Task: estimate the r2SCAN+rVV10 result for the RuAl/Al0.67Sc0.33N/RuAl stack in short circuit ((0001)-oriented wurtzite film, Ru-terminated (001) electrodes) (8 cation planes thick, ordered alloy with zigzag chains of the rarer cation, CsCl-type RuAl strained to fit the film, abrupt single-domain model, polarized from bottom to top, with one N moved from the film's outermost layer into the electrode at the top interface, one per 83 Å², neutral cell, planes counted from the interface that the polarization points away from) (remark: not checked against measurements; the electrode is strained by up to 5.5%).
Answer: defect-induced band shift relative to the Fermi level in cation plane 1 -0.04 eV, defect-induced band shift relative to the Fermi level in cation plane 2 -0.10 eV, defect-induced band shift relative to the Fermi level in cation plane 3 -0.16 eV, defect-induced band shift relative to the Fermi level in cation plane 4 -0.21 eV, defect-induced band shift relative to the Fermi level in cation plane 5 -0.25 eV and defect-induced band shift relative to the Fermi level in cation plane 6 -0.28 eV

Task: estimate the r2SCAN+rVV10 result for the short-circuited Hf(0001)/Pca2_1-Hf0.5Zr0.5O2(001)/Hf(0001) heterostructure (8 cation planes thick, ordered alloy, hcp Hf strained to fit the film, abrupt single-domain model, polarization counted from cubic fluorite, polarized from bottom to top, with one O moved from the film's outermost layer into the electrode at the bottom interface, one per 79 Å², neutral cell, planes counted from the interface that the polarization points away from) (remark: not checked against measurements; the electrode is strained by up to 5.1%).
Answer: defect-induced band shift relative to the Fermi level in cation plane 1 0.15 eV, defect-induced band shift relative to the Fermi level in cation plane 2 0.05 eV, defect-induced band shift relative to the Fermi level in cation plane 3 0.04 eV, defect-induced band shift relative to the Fermi level in cation plane 4 0.03 eV, defect-induced band shift relative to the Fermi level in cation plane 5 0.02 eV and defect-induced band shift relative to the Fermi level in cation plane 6 0.01 eV

Task: estimate the r2SCAN+rVV10 result for a shorted capacitor of wurtzite AlN (0001) between RuAl(110) electrodes (8 cation planes thick, CsCl-type RuAl strained to fit the film, abrupt single-domain model, polarized from bottom to top, with one N moved from the film's outermost layer into the electrode at the top interface, one per 83 Å², neutral cell, planes counted from the interface that the polarization points away from) (remark: not checked against measurements; the electrode is strained by up to 6.2%; an electrode reconstructed).
Answer: defect-induced band shift relative to the Fermi level in cation plane 1 -0.04 eV, defect-induced band shift relative to the Fermi level in cation plane 2 -0.12 eV, defect-induced band shift relative to the Fermi level in cation plane 3 -0.21 eV, defect-induced band shift relative to the Fermi level in cation plane 4 -0.30 eV, defect-induced band shift relative to the Fermi level in cation plane 5 -0.39 eV and defect-induced band shift relative to the Fermi level in cation plane 6 -0.44 eV